First-principles data

Crystal & System & Functional & Remark & Average S–Hf ICOHP of added S bonded to 3 Hf [eV] & Mean ICOBI per S–Hf bond, added S with 3 Hf neighbors \\
\hline
rearranged form of bare monoclinic HfO2(001), after replacing 0.9 O per nm² by S & surface area of 1.05 nm² per cell & r2SCAN+rVV10 & from a provisional projection & -3.48 & 0.62 \\